First-principles data

r2SCAN run on beta-Si₃N₄, complex formed by an O-for-N substitution and a H interstitial defect, nitrogen site having 3 silicon neighbours, mean distance 1.73 Å, excess of spin-up over spin-down worth 0 μB at charge +2 and 1 μB at charge +1 (remark: one charge is never the lowest (negative U); the pair isn't bound at some charges; this method missed its lab check) finished: transition level above valence band (+2/+1) = 3.42 eV, transition level below conduction band (+2/+1) = 1.57 eV
HSE06 on r2SCAN geometries run on amorphous In-Zn oxide (In:Zn = 5:1), In atom (neighbours O at 2.10, 2.16, 2.19 and 2.20 Å; nearest metal In at 3.16 Å; 1.99 Å from the defect) with the most spin in its sphere at an O vacancy with one H 2.6 Å away (charge 0; as H on metal; the missing O was bonded to 3 In; the metals nearest to the vacant site are In at 2.0 Å, In at 2.1 Å, In at 2.3 Å, Zn at 3.3 Å and Zn at 3.3 Å) (remark: not checked against measurements; a learned potential made the glass; it may ionize in a larger cell; this method's Ga and In couplings were 30 to 70% too small in two measured radicals; the isotropic part lacks core polarization; this form is never the stable one in HSE06) finished: isotropic ¹¹⁵In hyperfine coupling = 3666 MHz, principal ¹¹⁵In hyperfine value (smallest in size) = 3589 MHz, principal ¹¹⁵In hyperfine value (middle in size) = 3593 MHz, principal ¹¹⁵In hyperfine value (largest in size) = 3818 MHz
LDA run on tetragonal (P42/nmc) HfO2 with Ba on 6.25% of the cation sites and W on 6.25% of the cation sites, stress-free, one quasi-random Hf28Ba2W2O64 cell (remark: the same calculation in r2SCAN+rVV10 missed its lab check; the tetragonal cell is distorted, and is tetragonal only on average) finished: energy relative to the polar Pca21 phase = -6.4 meV per formula unit
r2SCAN+rVV10 run on a shorted capacitor of wurtzite Zn0.67Mg0.33O (0001) between Ti-ended TiB2(0001) electrodes, 8 cation planes thick, ordered alloy with zigzag chains of the rarer cation, AlB2-type TiB2 strained to fit the film, single domain (remark: not checked against measurements; the electrode is strained by up to 7.3%; an interface reacted) finished: out-of-plane strain in the film's middle (relative to the bulk at the same in-plane lattice) = 0.6 %